{"compound": "Rb2ZnSiTe4", "space_group": "I-42m", "method": "r2SCAN", "formation energy from the elements [eV/atom]": -0.75}
{"compound": "BeNiFeSi2", "space_group": "P3m1, No. 156", "method": "r2SCAN", "total magnetic moment per atom [Bohr magnetons per atom]": 0.23}